Relaxed structures from a DFT study of an adlayer of chd on Al/Ru-terminated RuAl(110)

They can include metastable forms and reference structures, such as a clean host or a free molecule. Learned potentials proposed many of the starting structures, and made any amorphous part.

A slab (Al56C42H56Ru56), relaxed in rev-vdW-DF2 with the first 56 atoms held:
210
Lattice="14.6617 0 0 -4.8872 12.0953 0 0 0 25" pbc="T T F"
Al 3.665 0 6
Al 10.996 0 6
Ru 1.222 0.864 6
Ru 8.553 0.864 6
Al 6.109 1.728 6
Al 13.44 1.728 6
Ru 3.665 2.592 6
Ru 10.996 2.592 6
Al 1.222 3.456 6
Al 8.553 3.456 6
Ru -1.222 4.32 6
Ru 6.109 4.32 6
Al 3.665 5.184 6
Al 10.996 5.184 6
Ru 1.222 6.048 6
Ru 8.553 6.048 6
Al -1.222 6.912 6
Al 6.109 6.912 6
Ru 3.665 7.776 6
Ru 10.996 7.776 6
Al 1.222 8.639 6
Al 8.553 8.639 6
Ru -1.222 9.503 6
Ru 6.109 9.503 6
Al -3.665 10.367 6
Al 3.665 10.367 6
Ru 1.222 11.231 6
Ru 8.553 11.231 6
Al 0 0 8.116
Al 7.331 0 8.116
Ru 4.887 0.864 8.116
Ru 12.218 0.864 8.116
Al 2.444 1.728 8.116
Al 9.774 1.728 8.116
Ru 0 2.592 8.116
Ru 7.331 2.592 8.116
Al 4.887 3.456 8.116
Al 12.218 3.456 8.116
Ru 2.444 4.32 8.116
Ru 9.774 4.32 8.116
Al 0 5.184 8.116
Al 7.331 5.184 8.116
Ru -2.444 6.048 8.116
Ru 4.887 6.048 8.116
Al 2.444 6.912 8.116
Al 9.774 6.912 8.116
Ru 0 7.776 8.116
Ru 7.331 7.776 8.116
Al -2.444 8.639 8.116
Al 4.887 8.639 8.116
Ru 2.444 9.503 8.116
Ru 9.774 9.503 8.116
Al 0 10.367 8.116
Al 7.331 10.367 8.116
Ru -2.444 11.231 8.116
Ru 4.887 11.231 8.116
Al 11.007 0.007 10.249
Ru 1.22 0.874 10.232
Ru 8.548 0.885 10.198
Al 6.104 1.742 10.234
Ru 3.668 2.578 10.203
Ru 10.995 2.598 10.195
Al 1.238 3.462 10.24
Al 8.557 3.483 10.248
Ru -1.23 4.314 10.192
Ru 6.097 4.349 10.216
Al 3.665 5.191 10.245
Al 10.98 5.18 10.238
Ru 8.558 6.043 10.198
Ru 1.215 6.059 10.19
Al -1.232 6.916 10.228
Ru 3.665 7.798 10.214
Ru 10.982 7.784 10.211
Al 1.217 8.647 10.232
Ru -1.219 9.495 10.189
Ru 6.103 9.529 10.224
Ru 1.207 11.249 10.194
Ru 8.56 11.217 10.218
Al 3.655 0.002 10.264
Al 13.446 1.722 10.255
Al 6.123 6.935 10.259
Al 8.539 8.633 10.26
Al -3.652 10.373 10.262
Al 3.669 10.401 10.256
Al 9.75 1.79 12.223
Al 12.228 3.399 12.232
Al -0.045 5.234 12.186
Al 2.457 6.856 12.23
Al -0.033 10.4 12.244
Al 2.459 12.066 12.238
Al 14.644 0.013 12.288
Al 2.475 1.68 12.274
Ru 7.309 2.604 12.313
Al 4.85 3.473 12.278
Al 7.356 5.185 12.253
Ru 12.183 6.035 12.309
Al 9.721 6.919 12.298
Al -2.409 8.61 12.256
Al 4.853 8.722 12.254
Al 7.348 10.319 12.274
Ru 12.247 0.796 12.425
Ru 2.467 4.254 12.418
Ru 0.079 7.769 12.4
Ru 2.39 9.469 12.359
Ru -2.438 11.159 12.441
Ru 4.947 0.857 12.516
Ru 0.03 2.643 12.457
Ru 4.876 6.089 12.465
Ru 7.323 7.712 12.467
Ru 9.817 9.475 12.471
Ru 4.916 11.31 12.494
Ru 9.852 4.32 12.573
C 0.194 4.176 14.139
H -0.166 8.581 14.074
H 1.785 9.933 14.061
C 9.926 0.722 14.186
H 7.208 3.172 14.247
H -0.612 4.923 14.197
C 5.029 7.567 14.197
C 11.27 1.303 14.325
H 9.102 1.445 14.285
C 1.538 4.721 14.331
H -2.44 6.45 14.35
H 4.262 8.354 14.265
C 10.135 10.768 14.323
C 5.338 1.938 14.38
C 10.266 5.371 14.443
C 6.391 8.041 14.422
H 11.325 2.374 14.49
H 4.627 2.757 14.541
H 7.173 4.943 14.54
H 1.613 5.784 14.535
H 9.655 6.28 14.53
C 0.768 8.064 14.535
C -3.161 11.267 14.483
H 9.365 11.526 14.475
H 2.578 1.68 14.623
C -0.146 2.866 14.608
C 2.593 3.838 14.645
C 4.615 6.267 14.624
H -2.034 8.141 14.58
C 1.894 8.905 14.577
C 9.817 9.409 14.646
C -2.105 10.333 14.601
C 12.355 0.47 14.665
C 4.908 0.617 14.717
C 6.713 2.3 14.747
C 7.406 7.102 14.698
H 6.497 9.073 14.721
H 7.518 10.408 14.723
C 4.769 11.493 14.675
C 9.683 4.129 14.841
C 11.675 5.586 14.808
H 1.84 0.179 14.863
H 13.464 2.76 14.879
H 8.607 4.13 14.895
H 3.558 6.204 14.89
H -1.144 10.725 14.917
H 3.877 0.51 15.043
H 13.247 0.976 15.024
H 3.499 4.298 15.025
H 8.792 9.232 14.961
H 3.724 11.336 14.951
H 1.809 11.502 14.956
H 8.32 7.5 15.135
C -2.403 8.97 15.205
C 2.271 2.499 15.29
C 6.998 5.75 15.266
C 7.198 11.242 15.363
H -0.21 6.466 15.636
C 10.802 8.74 15.572
C 0.986 11.898 15.566
C 0.8 2.326 15.657
C 5.531 5.643 15.652
H 10.61 7.664 15.69
C 12.272 4.924 15.822
C 0.413 7.344 15.832
C 2.719 8.955 15.774
H 3.48 9.73 15.835
C 5.739 11.049 15.753
H 0.584 1.274 15.909
C 7.248 1.799 15.882
H 5.291 4.585 15.854
H 0.486 11.033 16.031
H 10.079 2.385 16.149
C 10.2 3.477 16.135
H -1.365 5.155 16.112
H 7.63 5.524 16.141
H -1.808 8.904 16.131
H 5.563 10.013 16.083
H 2.891 2.383 16.198
H 8.213 2.135 16.253
H 7.832 11.175 16.265
H -0.229 8.043 16.4
H 12.273 2.93 16.529
H 2.078 6.048 16.463
C 6.527 0.707 16.62
H 0.605 2.9 16.589
C 11.624 3.823 16.593
H 5.36 6.187 16.606
H 10.621 9.184 16.575
H 5.53 11.682 16.642
C 1.581 6.99 16.765
C 2.583 8.097 16.808
H 9.496 3.855 16.904
H 7.232 0.133 17.244
H 5.761 1.122 17.305
H 11.623 4.08 17.668
H 3.248 8.179 17.673
H 1.179 6.79 17.773

A slab (Al56C42H56Ru56), relaxed in rev-vdW-DF2 with the first 56 atoms held:
210
Lattice="14.6617 0 0 -4.8872 12.0953 0 0 0 25" pbc="T T F"
Al 3.665 0 6
Al 10.996 0 6
Ru 1.222 0.864 6
Ru 8.553 0.864 6
Al 6.109 1.728 6
Al 13.44 1.728 6
Ru 3.665 2.592 6
Ru 10.996 2.592 6
Al 1.222 3.456 6
Al 8.553 3.456 6
Ru -1.222 4.32 6
Ru 6.109 4.32 6
Al 3.665 5.184 6
Al 10.996 5.184 6
Ru 1.222 6.048 6
Ru 8.553 6.048 6
Al -1.222 6.912 6
Al 6.109 6.912 6
Ru 3.665 7.776 6
Ru 10.996 7.776 6
Al 1.222 8.639 6
Al 8.553 8.639 6
Ru -1.222 9.503 6
Ru 6.109 9.503 6
Al -3.665 10.367 6
Al 3.665 10.367 6
Ru 1.222 11.231 6
Ru 8.553 11.231 6
Al 0 0 8.116
Al 7.331 0 8.116
Ru 4.887 0.864 8.116
Ru 12.218 0.864 8.116
Al 2.444 1.728 8.116
Al 9.774 1.728 8.116
Ru 0 2.592 8.116
Ru 7.331 2.592 8.116
Al 4.887 3.456 8.116
Al 12.218 3.456 8.116
Ru 2.444 4.32 8.116
Ru 9.774 4.32 8.116
Al 0 5.184 8.116
Al 7.331 5.184 8.116
Ru -2.444 6.048 8.116
Ru 4.887 6.048 8.116
Al 2.444 6.912 8.116
Al 9.774 6.912 8.116
Ru 0 7.776 8.116
Ru 7.331 7.776 8.116
Al -2.444 8.639 8.116
Al 4.887 8.639 8.116
Ru 2.444 9.503 8.116
Ru 9.774 9.503 8.116
Al 0 10.367 8.116
Al 7.331 10.367 8.116
Ru -2.444 11.231 8.116
Ru 4.887 11.231 8.116
Ru 1.222 0.886 10.231
Ru 8.547 0.877 10.2
Al 6.096 1.705 10.209
Ru 3.67 2.586 10.208
Ru 11.005 2.589 10.196
Al 8.566 3.481 10.213
Ru -1.25 4.35 10.228
Ru 6.107 4.311 10.216
Ru 1.216 6.04 10.216
Ru 8.532 6.074 10.199
Al 6.087 6.899 10.222
Ru 3.649 7.776 10.201
Ru 11.007 7.787 10.199
Al 1.195 8.617 10.237
Al 8.585 8.686 10.227
Ru -1.227 9.508 10.213
Ru 6.12 9.497 10.183
Al 3.677 10.37 10.227
Ru 1.222 11.213 10.207
Ru 8.544 11.266 10.206
Al 6.098 12.084 10.248
Al 3.688 0.015 10.279
Al 13.447 1.761 10.281
Al 1.215 3.459 10.261
Al 3.68 5.189 10.265
Al 10.957 5.173 10.254
Al -1.226 6.928 10.288
Al -3.657 10.39 10.253
Al 9.766 1.74 12.221
Al 9.742 7.011 12.2
Al 4.857 8.639 12.232
Al 7.342 10.352 12.222
Al 2.488 12.03 12.225
Al 14.613 0.073 12.277
Al 2.498 1.68 12.271
Ru 7.306 2.574 12.269
Al 12.211 3.418 12.266
Al 4.855 3.484 12.292
Al -0.069 5.238 12.267
Al 7.346 5.169 12.257
Al 2.481 6.823 12.259
Ru 7.354 7.763 12.296
Al -2.409 8.609 12.26
Ru 2.417 9.441 12.306
Al -0.044 10.389 12.295
Ru 2.475 4.24 12.418
Ru 4.893 11.136 12.425
Ru -2.42 11.213 12.436
Ru 12.141 0.803 12.454
Ru 0.033 2.659 12.519
Ru 9.738 4.248 12.474
Ru 12.07 6.022 12.49
Ru 4.956 6.083 12.525
Ru 0.099 7.76 12.544
Ru 9.831 9.568 12.461
Ru 5.086 0.886 12.594
H 7.392 8.47 14.04
C 9.601 0.211 14.239
C 0.201 4.145 14.232
C 10.463 6.262 14.188
C 5.379 7.442 14.226
C 9.923 10.87 14.245
C 10.845 0.975 14.308
H -0.621 4.873 14.332
H 10.043 7.281 14.257
H 4.8 8.382 14.319
H 2.255 10.184 14.265
H 8.691 0.798 14.38
C 5.569 2.141 14.441
C 1.548 4.721 14.354
C 9.485 5.2 14.407
C 0.472 8.903 14.375
H 9.076 11.542 14.376
C -3.457 11.561 14.367
H 10.71 2.019 14.516
H 4.875 2.993 14.494
H 1.611 5.792 14.516
C 6.805 7.621 14.541
H -2.125 8.704 14.536
H -0.206 9.766 14.468
H 1.358 0.522 14.58
H 7.545 10.33 14.555
C 4.744 10.935 14.626
C 12.078 0.375 14.666
H 2.623 1.724 14.69
C -0.038 2.812 14.719
H 12.047 3.239 14.684
H 7.319 3.457 14.729
C 2.639 3.883 14.656
C 9.97 3.909 14.7
H 8.462 5.499 14.651
C 11.811 6.119 14.67
C 4.729 6.268 14.717
C 1.859 9.233 14.705
C 9.814 9.507 14.681
C -2.281 10.841 14.664
H 3.944 0.874 14.828
C 5.022 0.86 14.77
H -1.035 7.46 14.779
C 0.026 7.61 14.778
H 3.662 6.384 14.9
H 3.779 10.519 14.88
C 6.889 2.487 14.995
H 13.599 2.609 15.018
H 9.228 3.193 15.038
H 3.542 4.385 14.976
H -2.448 7.062 15.017
H 8.825 9.194 15.004
H 12.808 1.04 15.13
H -1.46 11.41 15.075
C -2.411 9.462 15.279
C 7.166 11.072 15.273
C 2.383 2.561 15.358
C 11.341 3.751 15.359
H 6.078 4.673 15.352
C 7.299 7.156 15.715
C 2.544 8.601 15.688
C 10.846 9.142 15.731
C 5.786 10.595 15.666
C 0.942 2.396 15.799
C 11.964 5.071 15.751
C 5.467 5.468 15.79
H 3.562 8.907 15.94
H 5.826 9.52 15.899
H 0.548 11.097 15.866
H 2.798 11.737 15.937
C 5.563 0.089 15.966
C 7.485 1.744 15.957
H 8.327 7.365 16.022
H -1.651 4.926 16.06
C 0.557 7.059 16.104
H 10.772 8.095 16.06
H -1.701 9.36 16.118
H 7.848 11.028 16.139
H 0.754 1.374 16.167
H 3.066 2.469 16.221
H 11.246 3.1 16.247
H 0.442 5.969 16.196
C 7.006 0.394 16.374
H 8.407 2.104 16.424
H 4.746 4.969 16.459
H 2.664 6.622 16.468
C 1.976 7.484 16.508
H 11.436 5.467 16.646
C 6.407 6.36 16.622
H 10.604 9.757 16.624
H 5.466 11.103 16.602
H 0.754 3.066 16.666
H 4.901 0.383 16.807
H -0.151 7.48 16.848
H 7.005 5.74 17.309
H 5.811 7.045 17.261
H 7.126 0.269 17.464
H 1.991 7.786 17.572
